Q: What does DD-PBE0 on HSE06 geometries give for a Te substitutional (Te$_\text{Si}$) in diamond cubic silicon (space group Fd$\bar{3}$m) (charge +1, spin 1/2, about Td symmetry, nucleus: Si with 4 Si at 2.35 to 2.36 Å, 3.87 Å from the atom with the most spin, mean of 12 alike) (remark: probably depends on the cell's size; sensitive to the k-mesh; the isotropic part lacks core polarization)?
A: The ²⁹Si a$_{iso}$ is -1.91 MHz and the axial component b of the ²⁹Si hyperfine tensor (A∥ = a + 2b) is -0.56 MHz.